Formula; Symmetry; Case; experiment; Functional; Result
Br6HfPb; R-3; -; -; G0W0 from r2SCAN (with r2SCAN's spin-orbit coupling added); "calculated lowest direct G₀W₀ quasiparticle gap including SOC 4.13 eV; calculated minimum direct gap minus fundamental gap from G0W0 with spin-orbit coupling 0.28 eV"
BBe4; P4/mcc; -; BBe4 (P4/nmm): formation enthalpy -18.8 kcal/mol (298 K); r2SCAN+rVV10; formation energy 0.23 eV per atom
CdTeTh2; Fm-3m; wavelength: 633, thickness: 10; -; PBEsol; "CIELAB chroma 11; α_sol (flat surface) 30 %; light transmittance τv of a layer of thickness 10 nm under daylight illumination 27 %; width of the photon-energy interval showing hyperbolic behaviour 0.00 eV; variation of reflectance R with polarisation at 633 nm 0 points"
O3SbTl3; P6_3; -; -; r²SCAN; net spin moment 0.00 μB/atom
NbSSe; P6_3mc; -; -; PBEsol; "density ρ 5.71 g/cm^3; D(EF) 0.91 per eV per atom"
NbOI2; C2; -; -; r²SCAN; "m*_DOS,e 2.23 m₀; electron effective mass in the lightest direction 0.38 m₀; effective electron mass mn* in the direction of largest mass 10.39 m₀; energy of the next band above the CBM at the same k-point, relative to the CBM 0.54 eV; m*_DOS,h 4.90 m₀; mh* along the lightest direction 1.15 m₀"
Cd6Nb6O19Se2; I-42d; -; -; r²SCAN; cell volume per atom 13.9 Å^3/atom
AlLi3Sb2; Ibam; -; -; r2SCAN+rVV10; net spin moment 0.00 μB/atom
HfSeS; P3m1; -; -; r2SCAN+rVV10; "density ρ 6.74 g/cm^3; formation energy with respect to competing phases 2 meV per atom; cohesive energy Ec 5.83 eV per atom"
NaO5PSn; C2/c; -; -; LDA; density ρ 4.52 g/cm^3
HgMgSn; P4mm; -; -; r2SCAN, from the optical spectrum; Drude plasma frequency 7.18 eV
BaIn2La; Cmmm; -; -; isotropic Eliashberg theory in PBEsol; isotropic Migdal–Eliashberg critical temperature 1.2 K